DFT results

According to r2SCAN meta-GGA, the zirconium titanium nitride ZrTiN (Cmmm) has a formation energy of -1.40 eV/atom.

At the DFT (PBEsol) level, HgO (mercury(II) oxide) (R3m) shows a formation energy of -0.23 eV/atom. Experiment gives HgO (Pnma) a formation enthalpy of -21.62 kcal/mol (yellow form).

At the PET-OMAD-S (machine-learned potential) level, the lanthanum scandium zirconium phosphide La₂ScZrP₄ (P2/m) shows a formation energy of -1.44 eV/atom.

At the MACE-MPA-0 (machine-learned potential) level, K₃La₃S₃TeSe₂ (Cm) shows a formation energy of -1.82 eV/atom.

At the r2SCAN+SOC level, the titanium lead germanide Ti₈PbGe₃ (Imm2) (remark: doubtful: it includes the strain energy of another functional's geometry) shows a formation energy of -0.47 eV/atom.

According to DFT-LDA, intermetallic Nb₄PdAg (Cmmm) has a formation energy of -0.10 eV/atom.

At the MACE-MPA-0 (machine-learned potential) level, the magnesium cadmium hafnium oxide MgCd₅HfO₈ (Immm) shows a formation energy of -1.81 eV/atom.

According to DFT (PBEsol), Al₅P₃As₂ (R3m) has a formation energy of -0.51 eV/atom.

At the HSE06 hybrid DFT level, V₂Ni₂GeSi (P4mm) (remark: doubtful: it includes the strain energy of another functional's geometry) shows a formation energy of -0.42 eV/atom.

According to DFT-LDA, LuAgF4 (P4/mmm) has a formation energy of -3.13 eV/atom.

At the DFT-LDA level, the cadmium zinc oxide CdZn₂O₃ (P31m) (remark: doubtful: it includes the strain energy of another functional's geometry) shows a formation energy of -1.52 eV/atom.

According to r2SCAN meta-GGA, RbAsH₂ (Imm2) has a formation energy of -0.30 eV/atom.

At the PET-OMat-S (machine-learned potential) level, intermetallic BaPdInAl (R3m) shows a formation energy of -0.50 eV/atom.

At the DFT (PBEsol) level, intermetallic NbTiMn₄ (F4̄3m) shows a formation energy of -0.25 eV/atom.

According to PET-OMAD-S (machine-learned potential), Si6CSn3Ge2 (C2) has a formation energy of 0.21 eV/atom.

According to DFT-LDA, intermetallic Zr₄CuZn (P4/mmm) (remark: doubtful: it includes the strain energy of another functional's geometry) has a formation energy of -0.13 eV/atom.

At the SevenNet-l3i5 (machine-learned potential) level, AuNiS2 (R-3m) shows a formation energy of -0.24 eV/atom.

At the DFT-LDA level, HfGe₃O₈ (Cmmm) shows a formation energy of -2.41 eV/atom.

According to r2SCAN meta-GGA, the vanadium molybdenum carbide V₄MoC₄ (I4/m) has a formation energy of -0.57 eV/atom.

According to rev-vdW-DF2, orthorhombic cesium tin tribromide has a formation energy of -1.55 eV/atom.

At the optPBE-vdW level, AlGeSb (P-3m1) shows a formation energy of -0.03 eV/atom.

At the PET-MAD-S 1.6 (machine-learned potential) level, intermetallic TiTaCu₂ (P2/m) shows a formation energy of 0.24 eV/atom.

According to DFT (PBEsol), Ag3BiS4 (I-42m) has a formation energy of -0.05 eV/atom.

According to PET-OMat-S (machine-learned potential), intermetallic Sc₄AuAg₃ (P4/mmm) has a formation energy of -0.42 eV/atom.

According to r2SCAN meta-GGA, the thallium titanium bromide Tl₂TiBr₆ (C2/m) has a formation energy of -1.35 eV/atom.

According to MS-B86bl, the scandium carbide Sc₃C (P6₃/mcm) (remark: doubtful: it includes the strain energy of another functional's geometry) has a formation energy of -0.25 eV/atom.

According to MACE-MPA-0 (machine-learned potential), intermetallic TiWAl (Fmm2) has a formation energy of -0.17 eV/atom.

According to PET-OMAD-S (machine-learned potential), intermetallic Sr₂Au₃Ga (Pmm2) has a formation energy of -0.67 eV/atom.

According to vdW-DF2, intermetallic Nb₂V₃Ni (R3̄m) has a formation energy of -0.09 eV/atom.

According to DFT (PBEsol), BaTiP₂O₈ (P3̄m1) has a formation energy of -2.80 eV/atom.

At the AM05 level, LaZnIn2 (P4/mmm) shows a formation energy of -0.37 eV/atom.

According to SevenNet-0 (machine-learned potential), intermetallic Ba₄MgZn (P4/mmm) has a formation energy of -0.15 eV/atom.